Within r2SCAN+rVV10//rev-vdW-DF2, the reaction Ir(CH2CHCH2)3(g) → Ir(s) + 21/4 C(s) + 15/4 CH4(g) (remark: this method missed its lab check, putting depositions too far uphill) is found to have an electronic reaction energy of -5.74 eV, a reaction free energy with each gas at 1 bar (200 °C) of -7.47 eV, a reaction free energy with each gas at 1 bar (300 °C) of -7.79 eV and a reaction free energy with each gas at 1 bar (400 °C) of -8.11 eV.

Within r2SCAN+rVV10//rev-vdW-DF2, the reaction 3 MoH2Cp2(g) + SiH3CH3(g) → Mo3Si(s) + 31/5 CpH(g) + 12/5 H2(g) (remark: this method missed its lab check, putting depositions too far uphill) is found to have an electronic reaction energy of 0.60 eV, a reaction free energy with each gas at 1 bar (200 °C) of -2.73 eV, a reaction free energy with each gas at 1 bar (300 °C) of -3.42 eV and a reaction free energy with each gas at 1 bar (400 °C) of -4.10 eV.

Within rev-vdW-DF2, the reaction Ni(PF3)4(g) + AlH3(N(CH3)3)(g) → NiAl(s) + N(CH3)3(g) + 4 PF3(g) + 3/2 H2(g) (remark: this method missed its lab check, putting depositions too far uphill) is found to have an electronic reaction energy of 0.61 eV, a reaction free energy with each gas at 1 bar (200 °C) of -2.79 eV, a reaction free energy with each gas at 1 bar (300 °C) of -3.43 eV and a reaction free energy with each gas at 1 bar (400 °C) of -4.06 eV.

the reaction Ru(acac)3(g) + 6 Al(C2H5)3(g) → RuAl6(s) + 3 CH3CHCHC(CH3)O(g) + 27/2 C2H4(g) + 9/2 C2H6(g) + 3 H2O(g) (acac: acetylacetonate) was studied in r2SCAN+rVV10//rev-vdW-DF2 (remark: this method missed its lab check, putting depositions too far uphill), where its electronic reaction energy equals 6.59 eV, its reaction free energy with each gas at 1 bar (200 °C) equals -5.40 eV, its reaction free energy with each gas at 1 bar (300 °C) equals -7.71 eV and its reaction free energy with each gas at 1 bar (400 °C) equals -9.98 eV.

Within rev-vdW-DF2, the reaction Ti(N(CH3)2)3Cp(g) + 4 Al(CH3)3(g) + 9/2 H2(g) → Al3Ti(s) + AlCp(g) + 3 CH3NCH2(g) + 12 CH4(g) (remark: this method missed its lab check, putting depositions too far uphill) is found to have an electronic reaction energy of -2.97 eV, a reaction free energy with each gas at 1 bar (200 °C) of -5.71 eV, a reaction free energy with each gas at 1 bar (300 °C) of -6.37 eV and a reaction free energy with each gas at 1 bar (400 °C) of -6.99 eV.

Within r2SCAN+rVV10//rev-vdW-DF2, the reaction Sc(MeCp)3(g) + 3/2 [AlCl3]2(g) + 3 H2(g) → Al3Sc(s) + 3 cyclo[C(CH2)CHCHCHCH](g) + 9 HCl(g) (remark: this method missed its lab check, putting depositions too far uphill) is found to have an electronic reaction energy of 17.63 eV, a reaction free energy with each gas at 1 bar (200 °C) of 12.53 eV, a reaction free energy with each gas at 1 bar (300 °C) of 11.58 eV and a reaction free energy with each gas at 1 bar (400 °C) of 10.64 eV.

Within optB88-vdW//rev-vdW-DF2, the overall reaction 2 RuH2(PF3)4(g) + 6 SiH2I2(g) → Ru2Si3(s) + 3 SiI4(g) + 8 PF3(g) + 8 H2(g) (remark: this method missed its lab check, putting depositions too far uphill) is found to have an electronic reaction energy of 1.07 eV, a reaction free energy with each gas at 1 bar (200 °C) of -6.30 eV, a reaction free energy with each gas at 1 bar (300 °C) of -7.68 eV and a reaction free energy with each gas at 1 bar (400 °C) of -9.04 eV.

Within optB88-vdW//rev-vdW-DF2, the reaction Rh(Me-amd)(CO)2(g) + 2 NH3(g) → Rh(s) + 4 HCN(g) + 2 CO(g) + 11/2 H2(g) (Me-amd: N,N'-dimethylacetamidinate) (remark: this method missed its lab check, putting depositions too far uphill) is found to have an electronic reaction energy of 8.80 eV, a reaction free energy with each gas at 1 bar (200 °C) of 1.85 eV, a reaction free energy with each gas at 1 bar (300 °C) of 0.71 eV and a reaction free energy with each gas at 1 bar (400 °C) of -0.44 eV.

Within optB88-vdW//rev-vdW-DF2, the reaction Ru(cymene)(chd)(g) + 5 HCHO(g) → Ru(s) + 8 C2H2(g) + 5 CO(g) + 8 H2(g) (chd: 1,3-cyclohexadiene, cymene: p-cymene) (remark: this method missed its lab check, putting depositions too far uphill) is found to have an electronic reaction energy of 21.45 eV, a reaction free energy with each gas at 1 bar (200 °C) of 8.58 eV, a reaction free energy with each gas at 1 bar (300 °C) of 6.37 eV and a reaction free energy with each gas at 1 bar (400 °C) of 4.14 eV.

Within rev-vdW-DF2, the reaction MoCp(CO)2(NO)(g) + 3 H2O(g) → Mo(s) + HCN(g) + 6 CO(g) + 5 H2(g) (remark: this method missed its lab check, putting depositions too far uphill) is found to have an electronic reaction energy of 7.95 eV, a reaction free energy with each gas at 1 bar (200 °C) of 1.32 eV, a reaction free energy with each gas at 1 bar (300 °C) of 0.21 eV and a reaction free energy with each gas at 1 bar (400 °C) of -0.91 eV.

Within r2SCAN+rVV10//rev-vdW-DF2, the reaction Ni(iPr-amd)2(g) + Si2H6(g) → NiSi2(s) + 2 CH3CH(CH3)NCCH2(g) + 2 CH3CN(g) + C2H2(g) + 7 H2(g) (iPr-amd: N,N'-diisopropylacetamidinate) (remark: this method missed its lab check, putting depositions too far uphill) is found to have an electronic reaction energy of 7.97 eV, a reaction free energy with each gas at 1 bar (200 °C) of -0.28 eV, a reaction free energy with each gas at 1 bar (300 °C) of -1.70 eV and a reaction free energy with each gas at 1 bar (400 °C) of -3.14 eV.

Within optB88-vdW//rev-vdW-DF2, the reaction 3 Ir(s) + SiH4(g) → Ir3Si(s) + 2 H2(g) (remark: not checked against measurements) is found to have an electronic reaction energy of -1.45 eV, a reaction free energy with each gas at 1 bar (200 °C) of -1.97 eV, a reaction free energy with each gas at 1 bar (300 °C) of -2.06 eV and a reaction free energy with each gas at 1 bar (400 °C) of -2.16 eV.